Within PBEsol, neutral H_i in rutile (titania) (supercell size: 24 atoms) (remark: doubtful) is found to have a M_tot per cell of 0.349 μ_B and a maximum local spin moment of 0.055 μ_B.

Sr_Cs in caesium cadmium fluoride (R-3m, no. 166) (biaxially strained by +3% in the ordered crystal's own (111) plane, 1 out of 8) was studied in PBE (remark: doubtful: the moment doesn't fit the electron count, so bands are partly filled on this k-mesh), where its M_tot per cell equals 0.594 μ_B and its maximum local spin moment equals 0.029 μ_B.

Neutral V_Si (next to 3 Ge and 1 Si) in ordered Ge0.25Si0.75 (R3m, no. 160) (supercell size: 28 atoms) was studied in HSEsol (remark: doubtful), where its M_tot per cell equals 0.500 μ_B and its maximum local spin moment equals 0.132 μ_B.

Fe_Mg in CuMg3O4 (Pm-3m, no. 221) (1/12 substitution) was studied in r2SCAN (remark: doubtful: a missing or small moment may come from starting with too little spin, or none), where its M_tot per cell equals 7.019 μ_B.

Within MS2, Zn substituting for Al in CsAlO2 (Fd-3m) (1 in 8) is found to have a M_tot per cell of 1 μ_B and a maximum local spin moment of 0.125 μ_B.

N_O (4-fold site) in monoclinic lithium metaborate (1/16 substitution) was studied in LDA, where its M_tot per cell equals 1 μ_B and its maximum local spin moment equals 0.408 μ_B.

Within PBE, Ge substituting for P (site 1 of 4) in 2-MnP4 (P-1) (1 in 24) is found to have a M_tot per cell of 0.922 μ_B and a maximum local spin moment of 0.265 μ_B.

Within LAK, Tl substituting for Hg in MgHgSeTe (R3m) (14.3% Tl) (remark: doubtful) is found to have a M_tot per cell of 0.926 μ_B.

Within r2SCAN, Ba substituting for K in KAlSiO4 (P31c) (25% Ba) is found to have a M_tot per cell of 0.920 μ_B and a maximum local spin moment of 0.061 μ_B.

Within PBEsol, neutral Cu_Al in AlCu3In2O6 (P-3m1, no. 164) (supercell size: 48 atoms) (remark: doubtful: the moment doesn't fit the electron count, so bands are partly filled on this k-mesh) is found to have a M_tot per cell of 1.696 μ_B and a maximum local spin moment of 0.641 μ_B.

Within rev-vdW-DF2, N substituting for O (site 6 of 6) in WMoO6 (P21/m) (8.33% N) is found to have a M_tot per cell of 0.999 μ_B and a maximum local spin moment of 0.551 μ_B.

Within PBE, neutral V_Li (site 3 of 8) in Li16NbOP8Ta (R3, no. 146) (supercell size: 27 atoms) (remark: doubtful) is found to have a M_tot per cell of 0.000 μ_B and a maximum local spin moment of 0.000 μ_B.

Al_Be in BeNaSb (P6_3/mmc, no. 194) (-1.6% (0001) epitaxial strain, dopant fraction 1/8) was studied in r2SCAN (remark: doubtful), where its M_tot per cell equals 0.998 μ_B.

Neutral V_S in a sheet of zirconium(IV) sulfide (supercell size: 36 atoms) was studied in PW91 (remark: doubtful), where its M_tot per cell equals 0.032 μ_B.

Within LDA, Sb substituting for Te (next to 3 Cd and 1 Zn) in CdZnSeTe (P3m1) (25% Sb) (remark: doubtful) is found to have a M_tot per cell of 0.182 μ_B and a maximum local spin moment of 0.060 μ_B.

Neutral V_Sc (site 2 of 2) in ordered Sc0.8In0.2N (R-3m, no. 166) (supercell size: 30 atoms) was studied in PBEsol (remark: doubtful), where its M_tot per cell equals 0.948 μ_B.